{"formula": "Sc2IrAl", "sg": "Fm-3m", "case": "substitutional yttrium impurity at the scandium site, 1 in every 16 substituted", "xc": "vdW-DF", "near-Fermi-level density of states (DOS, window half-width ≈ 0.4 eV) [states/eV per atom]": 0.453}
{"formula": "YPd6Sb", "sg": "P4/mmm", "xc": "rSCAN", "near-Fermi-level density of states (DOS, window half-width ≈ 0.4 eV) [states/eV per atom]": 0.434}
{"formula": "MnPd14Ag", "sg": "P4/mmm", "case": "neutral interstitial oxygen, periodic cell with 32 atoms", "xc": "optPBE-vdW", "near-Fermi-level density of states (DOS, window half-width ≈ 0.4 eV) [states/eV per atom]": 1.246, "spin polarisation near the Fermi level [%]": 3.30, "total spin magnetic moment of the cell [μB]": 10.51, "maximum local spin moment [μB]": 3.876}
{"formula": "Co4Pd3", "sg": "P3m1", "case": "substitutional iridium impurity at the cobalt site (site 2 of 8), 12.5% Ir doping", "xc": "DFT (LDA)", "near-Fermi-level density of states (DOS, window half-width ≈ 0.4 eV) [states/eV per atom]": 1.219, "spin polarisation near the Fermi level [%]": -52.04, "total spin magnetic moment of the cell [μB]": 14.85, "maximum local spin moment [μB]": 1.934}
{"formula": "ScHfZr2N", "sg": "P2/m", "case": "substitutional titanium impurity at the zirconium site, 1 in every 12 substituted", "xc": "r2SCAN+SOC", "near-Fermi-level density of states (DOS, window half-width ≈ 0.4 eV) [states/eV per atom]": 0.844}
{"formula": "WPd7", "sg": "I4/mmm", "case": "substitutional copper impurity at the palladium site (next to 8 Pd and 4 W), 3.57% Cu doping", "xc": "r2SCAN+SOC", "near-Fermi-level density of states (DOS, window half-width ≈ 0.4 eV) [states/eV per atom]": 0.750}
{"formula": "Ba2Pt6GaAs", "sg": "R-3m", "case": "neutral barium interstitial, periodic cell with 30 atoms", "xc": "DFT-PBEsol", "near-Fermi-level density of states (DOS, window half-width ≈ 0.4 eV) [states/eV per atom]": 0.349}
{"formula": "Au", "sg": "I4/mmm", "case": "Cd substituting for Au, 1 in 36", "xc": "DFT-PBEsol", "near-Fermi-level density of states (DOS, window half-width ≈ 0.4 eV) [states/eV per atom]": 0.279}
{"formula": "Hf3Pd2Al7", "sg": "C2/m", "case": "neutral vacant hafnium site (20-fold site), periodic cell with 36 atoms", "xc": "DFT-PBEsol", "remark": "doubtful: it relaxed to a cell whose proportions differ from the given one's by over 8%", "near-Fermi-level density of states (DOS, window half-width ≈ 0.4 eV) [states/eV per atom]": 0.394}
{"formula": "YSb4Te7", "sg": "P-3m1", "case": "neutral H interstitial, 36-atom cell", "xc": "HSE06+D3(BJ)", "near-Fermi-level density of states (DOS, window half-width ≈ 0.4 eV) [states/eV per atom]": 0.295}
{"formula": "La7Pt2Te2", "sg": "Imm2", "xc": "r2SCAN+SOC", "near-Fermi-level density of states (DOS, window half-width ≈ 0.4 eV) [states/eV per atom]": 1.012}
{"formula": "In3NSb2", "sg": "I-4m2", "case": "substitutional tin impurity at the indium site (next to 4 Sb), 1 in every 15 substituted", "xc": "DFT-PBEsol", "near-Fermi-level density of states (DOS, window half-width ≈ 0.4 eV) [states/eV per atom]": 0.270}
{"formula": "Pd2SeS3", "sg": "P21", "xc": "rVV10", "near-Fermi-level density of states (DOS, window half-width ≈ 0.4 eV) [states/eV per atom]": 0.214}
{"formula": "SbAs2Se6", "sg": "C2/c", "xc": "vdW-DF3-opt2", "near-Fermi-level density of states (DOS, window half-width ≈ 0.4 eV) [states/eV per atom]": 0.312}
{"formula": "Sc3P2", "sg": "Pnma", "case": "As substituting for P (8-fold site), 12.5% As", "xc": "DFT-HSE06", "near-Fermi-level density of states (DOS, window half-width ≈ 0.4 eV) [states/eV per atom]": 0.470}
{"formula": "CaRuPb2O6", "sg": "P21/c", "case": "neutral Pb vacancy, 40-atom cell", "xc": "DFT-r2SCAN", "near-Fermi-level density of states (DOS, window half-width ≈ 0.4 eV) [states/eV per atom]": 0.224, "spin polarisation near the Fermi level [%]": 59.06, "total spin magnetic moment of the cell [μB]": 6.014, "maximum local spin moment [μB]": 1.457}